Calculated properties

Within r2SCAN, rhombohedral Ca3SiO5 [R3m] (+1% uniaxial strain along [0001], other dimensions held) is found to have a lowest optical-branch frequency at the BZ center (negative for an imaginary mode) of 72.36 cm-1, an average high-frequency dielectric constant of 3.030, a static refractive index n(0) averaged over directions of 1.741 and a birefringence (n_e − n_o) of 0.003. When unstrained Ca3SiO5 (hatrurite, R3m) is measured, the size of the birefringence is 0.006 (at 589 nm, approximate value, natural mineral). When unstrained Ca3SiO5 (hexagonal, R3m) is measured, the refractive index is 1.716 (at 589 nm, along c).

Within PBEsol, In2GaN3 [P-3m1] (+2% biaxial strain in the (0001) plane) is found to have a lowest optical-branch frequency at the BZ center (negative for an imaginary mode) of 70.76 cm-1.

tetragonal ScPdCuGe₂ [I4̄m2, no. 119] (-3.6% equibiaxial strain in (001)) was studied in r2SCAN, where its lowest optical-branch frequency at the BZ center (negative for an imaginary mode) equals 91.82 cm-1.

Within PBEsol+D3, PSF3 [Pmn21] (at 1 GPa) is found to have a lowest optical-branch frequency at the BZ center (negative for an imaginary mode) of 65.19 cm-1.